Simulation summary

compound	symmetry	system	theory	result
Ga2AsBi	I-42d, no. 122	-	GGA-PBEsol	shear modulus (Hill average) 29.89 GPa; Young's modulus (Hill average) 75.60 GPa; elastic constant C11 81.98 GPa; elastic constant C12 38.71 GPa; elastic constant C13 40.08 GPa; elastic constant C33 79.76 GPa
NiCo3	P-6m2, no. 187	external pressure of 16 GPa	GGA-PBEsol	volume 9.8 Å³/atom